First-principles data

Q: What does rev-vdW-DF2 give for the band of the O-H stretch of weakly hydrogen-bonded OH bonded to Si (the higher in wavenumber of 2 such; one mode per cell) at the reacting site before the step O-HfCl3* + NH3 → O-HfCl2(NH2)* + HCl (earlier: HfCl4 binds at O-H and loses Cl as HCl) on α-cristobalite SiO2(101) surface with 4.9 single silanol groups per nm² (cell area 1.6 nm²)?
A: The mean length of the stretching bonds is 0.974 Å.

Task: estimate the DFT (r2SCAN) result for trigonal lanthana (space group P-3m1, no. 164) (A-type structure, in shear on (0001) along [-12-10], other stresses relaxed) (remark: the indices depend on the axes' setting, which may be turned 180° about c from the usual one).
Answer: distance between the La-O neighbours that the load stretches most (at 0% shear strain) 2.726 Å, distance between the La-O neighbours that the load stretches most (at 1.4% shear strain) 2.764 Å, distance between the La-O neighbours that the load stretches most (at 3.5% shear strain) 2.823 Å, distance between the La-O neighbours that the load stretches most (at 7% shear strain) 2.930 Å, distance between the La-O neighbours that the load stretches most (at 10.5% shear strain) 3.047 Å and distance between the La-O neighbours that the load stretches most (at 14% shear strain) 3.181 Å

Task: estimate the DFT (r2SCAN) result for an O atom (bonded to 1 In and 2 Ga at 1.81 to 2.35 Å) in amorphous In-Ga-Zn oxide (In:Ga:Zn = 4:1:1) (defect-free, quenched sample 2) (remark: such values missed their lab check; a learned potential made the glass).
Answer: quadrupole coupling C_Q of ¹⁷O 4.71 MHz and field-gradient asymmetry η 0.81

Q: What does ωB97M(2)//PBE0-D3(BJ) give for the gas-phase reaction Ti(NMe2)3(NiPr2) → Ti(NHiPr)(NMe2)3 + propene (remark: not checked against measurements)?
A: The reaction enthalpy at 298 K is 75.4 kJ/mol.

Task: estimate the LAK ΔSCF on r2SCAN geometries result for an O atom (neighbours Ga at 1.84 Å (which has 4 O), Zn at 1.94 Å (4 O), Zn at 1.97 Å (4 O), In at 2.52 Å (6 O)) in amorphous InGaZnO4 generated with a cooling rate of 270 K/ps (pristine, quenched model 5) (remark: not checked against measurements; a learned potential made the glass).
Answer: core-level O 1s binding-energy shift (relative to its element's mean in the defect-free film) 0.47 eV

Q: What does hybrid DFT (HSE06) give for potassium at the hafnium position in t-hafnia (remark: this charge state isn't settled)?
A: The distance from the K atom to its nearest neighbour, O (charge +1) is 2.34 Å, the displacement of the K atom from the lattice site (charge +1) is 0.12 Å, the distance from the K atom to its nearest neighbour, O (charge 0) is 2.31 Å, the displacement of the K atom from the lattice site (charge 0) is 0.19 Å, the distance from the K atom to its nearest neighbour, O (charge -3) is 2.44 Å and the displacement of the K atom from the lattice site (charge -3) is 0.00 Å.

Task: estimate the ωB97X-D3(BJ) result for gaseous AsO2⁺ (singlet, cation of: arsenic dioxide).
Answer: As-O distance (center to ligand) 1.710 Å and O-As-O angle 54 degrees

Task: estimate the r2SCAN+rVV10//rev-vdW-DF2 result for Al(C2H5)F2(ads) → Al(C2H5)F(ads) + F(ads) on IrAl(110) with mixed Al/Ir termination (remark: the same calculation in rev-vdW-DF2 missed its lab check).
Answer: activation barrier from the adsorbed reactant 0.79 eV and energy of the transition state relative to the gas-phase reactant -1.61 eV